DFT results

## O vacancy near the interface of HfO2/SiO2 on Si(001) (model 2), 1.6 Å into the amorphous SiO2 from interface 3, the second interface of SiO2 with HfO2, at a site bonded to 1 Hf + 2 Si, Fermi level at the VBM of Si, against O2 molecules
HISS results
remark: one site in one model; not checked against measurements
formation energy for a defect charge of +1: 7.65 eV
formation energy for a defect charge of 0: 6.07 eV

## CHCCHC adsorbed on the Al/Ru-terminated RuAl(110) surface
optB88-vdW//rev-vdW-DF2 results
remark: the same calculation in rev-vdW-DF2 missed its lab check
formation energy referenced to gas-phase CH4 and H2: 4.74 eV

## Cl interstitial in amorphous In-Ga-Zn-O (In:Ga:Zn = 1:1:4), at a site where it rests at charge -1 as a chloride ion, with Cl bonded to Zn at 2.43 Å, In at 2.57 Å, Zn at 2.77 Å, Fermi level at the conduction band minimum, against ½Cl2
HSE06 hybrid DFT results
remark: a learned potential made the glass; not checked against measurements; one site in one model; includes a lasting rearrangement of the glass
energy of formation for charge state -1: -1.46 eV

## orthorhombic ZrSi2 in Cmcm, #63, Va_Si^{0}, rich limits set by the pure elements or spontaneous vacancies, ignoring other compounds
RPBE on r2SCAN geometries results
remark: not checked against measurements
formation energy in the Zr-rich limit: 0.00 eV
formation energy in the Si-rich limit: 0.83 eV

## atomic H adsorbed on Ru(10-15) precovered with 1.2 dmpd per nm², 1.69 nm² cell, dmpd: 2,4-dimethylpentadienyl
rev-vdW-DF2 results
remark: this method missed its lab check on clean surfaces
formation energy with H2(g) as the reference state: -0.64 eV

## oxygen vacancy near the a-SiO2/β-Ga2O3(-201) interface, 3.8 Å into the β-Ga2O3 from interface 2, at a site bonded to 3 Ga, Fermi level at the VBM of β-Ga2O3, against O2 molecules
r2SCAN meta-GGA results
remark: one site in one model; not checked against measurements
formation energy for a defect charge of +2: 0.62 eV
formation energy for a defect charge of +1: 2.71 eV
formation energy for a defect charge of 0: 4.19 eV

## atomic Al adsorbed on Al/Cu-terminated θ-CuAl2(101)
RPBE//rev-vdW-DF2 results
remark: the same calculation in rev-vdW-DF2 missed its lab check
ΔE_form vs. Al(s): 0.04 eV

## interstitial Cl in amorphous InGaZnO4, at a site where it rests at charge -1 as a chloride ion, with Cl bonded to Zn at 2.42 Å, Zn at 2.45 Å, Fermi level at the conduction band minimum, against ½Cl2
HISS results
remark: a learned potential made the glass; not checked against measurements; one site in one model; includes a lasting rearrangement of the glass
energy of formation for charge state -1: -1.53 eV

## N_O point defect close to the interface of amorphous Al2O3 on amorphous InGaZn4O7, 5.2 Å into the amorphous Al2O3 from interface 1, at a site bonded to 3 Al, Fermi level at the VBM of amorphous InGaZn4O7, against N2 molecules and O2 molecules
HSE06 hybrid DFT results
remark: one site in one model; not checked against measurements
formation energy for a defect charge of +1: 2.85 eV
formation energy for a defect charge of 0: 4.96 eV
formation energy for a defect charge of -1: 7.00 eV

## CF3CO adsorbed on the Ir(111) surface precovered with 3.9 × 10^14 N atoms/cm², 1.03 nm² cell
RPBE//rev-vdW-DF2 results
remark: the same calculation in rev-vdW-DF2 missed its lab check on clean surfaces
formation energy relative to H2O(g), CH4(g), HF(g) and H2(g): 5.37 eV
adsorption energy penalty vs. the clean surface (positive = weaker binding): 0.39 eV

## CH3NCH at Al-terminated ZrAl3(110) (D0₂₃ phase)
optB88-vdW//rev-vdW-DF2 results
remark: the same calculation in rev-vdW-DF2 missed its lab check
formation energy relative to CH4(g), NH3(g) and H2(g): 1.52 eV

## In_Hf point defect close to the interface of amorphous HfO2 on amorphous In3GaZn2O8, 2.1 Å into the amorphous HfO2 from interface 1, at a site bonded to 8 O, Fermi level at the VBM of amorphous In3GaZn2O8, against tetragonal In and hcp Hf
r2SCAN meta-GGA results
remark: one site in one model; not checked against measurements
formation energy for a defect charge of +1: 7.62 eV
formation energy for a defect charge of 0: 7.78 eV
formation energy for a defect charge of -1: 7.70 eV

## interstitial O atom in the vicinity of the a-Al2O3/a-In3GaZn2O8 interface, 2.6 Å into the amorphous In3GaZn2O8 from interface 2, bonded to 1 O + 1 Zn at charge +1, bonded to 1 Ga + 1 In + 1 Zn at charge -2, Fermi level at the VBM of amorphous In3GaZn2O8, against O2 molecules
r2SCAN meta-GGA results
remark: one site in one model; not converged with the cell's size; not checked against measurements
formation energy for a defect charge of +1: 0.75 eV

## oxygen vacancy (V_O) close to the interface between amorphous La2O3 and amorphous SiO2, 4.4 Å into the amorphous SiO2 from interface 1, at a site bonded to 2 Si, Fermi level at the VBM of amorphous La2O3, against O2 molecules
HISS results
remark: one site in one model; not checked against measurements
formation energy for a defect charge of 0: 5.89 eV

## SiFCH3_ads on platinum (111)
RPBE//rev-vdW-DF2 results
remark: the same calculation in rev-vdW-DF2 missed its lab check
formation energy relative to CH4(g), SiH4(g), HF(g) and H2(g): -2.24 eV

## CH2CH adsorbate on NiAl(100), Al-terminated
rev-vdW-DF2 results
remark: this method missed its lab check
formation energy referenced to gas-phase CH4 and H2: 1.20 eV

## NH2NH adsorbed on Mo(110) precovered with 5.3 I per nm², 1.12 nm² cell
RPBE//rev-vdW-DF2 results
remark: the same calculation in rev-vdW-DF2 missed its lab check on clean surfaces
formation energy referenced to gas-phase NH3 and H2: 1.33 eV
adsorption energy penalty vs. the clean surface (positive = weaker binding): 0.77 eV

## atomic Si adsorbed on Ru/Si-terminated CsCl-type RuSi(110) precovered with 6.2 P per nm², 0.97 nm² cell
optB88-vdW//rev-vdW-DF2 results
remark: the same calculation in rev-vdW-DF2 missed its lab check on clean surfaces
formation energy referenced to gas-phase SiH4 and H2: 0.36 eV
adsorption energy penalty vs. the clean surface (positive = weaker binding): 0.31 eV

## N_O point defect close to the interface of amorphous HfO2 on amorphous InGa3Zn2O8, 6.4 Å into the amorphous InGa3Zn2O8 from interface 1, at a site bonded to 2 Ga + 1 In, Fermi level at the VBM of amorphous InGa3Zn2O8, against N2 molecules and O2 molecules
HSE06 hybrid DFT results
remark: one site in one model; not checked against measurements
formation energy for a defect charge of +1: 2.82 eV
formation energy for a defect charge of 0: 4.44 eV
formation energy for a defect charge of -1: 6.19 eV

## atomic H adsorbate on the Si termination of Mo3Si(110) after preadsorption of I to an areal density of 6.7 atoms/nm², 1.35 nm² cell
RPBE//rev-vdW-DF2 results
remark: the same calculation in rev-vdW-DF2 missed its lab check on clean surfaces
formation energy with H2(g) as the reference state: 0.11 eV
adsorption energy penalty vs. the clean surface (positive = weaker binding): 0.04 eV

## CH2CH2I adsorbed on the Rh(111) surface precovered with 5.0 × 10^14 I atoms/cm², 1.01 nm² cell
rev-vdW-DF2 results
remark: this method missed its lab check on clean surfaces; an adsorbed state may be short-lived
formation energy relative to CH4(g), HI(g) and H2(g): 1.63 eV

## SiHCl2 on the Ni/Si-terminated (111) surface of NiSi at an initial CO coverage of 8.6 nm⁻², 1.16 nm² cell
optB88-vdW//rev-vdW-DF2 results
remark: the same calculation in rev-vdW-DF2 missed its lab check on clean surfaces; the layer rearranges into a higher form than its reference, and a lower one may exist
formation energy relative to HCl(g), SiH4(g) and H2(g): -1.89 eV
adsorption energy penalty vs. the clean surface (positive = weaker binding): 0.87 eV

## SiH3SiHSiH3 adsorbed on the O-precovered (12.9 nm⁻²), Si-terminated (112) surface of tetragonal WSi2, 1.24 nm² cell
r2SCAN+rVV10//rev-vdW-DF2 results
remark: the same calculation in rev-vdW-DF2 missed its lab check on clean surfaces; the surface itself rearranges; may include a further rebuilding of the surface
formation energy referenced to gas-phase SiH4 and H2: -0.39 eV
adsorption energy penalty vs. the clean surface (positive = weaker binding): 0.76 eV

## F interstitial in amorphous In-Ga-Zn-O (In:Ga:Zn = 1:4:1), mean over 3 sites with 2 Ga around the defect's anion, Fermi level at the conduction band minimum, against ½F2
HSE06 hybrid DFT results
remark: a learned potential made the glass; not checked against measurements
energy of formation for charge state -1: -3.28 eV